DFT results

compound	functional	remark	σ(U) over sites [eV]
O-site N in amorphous Ga-Zn mixed oxide ([Ga]:[Zn] = 5:1)	HSE06 (relaxed in HSE06)	a learned potential made the glass; not checked against measurements, and a related check on crystals missed	0.49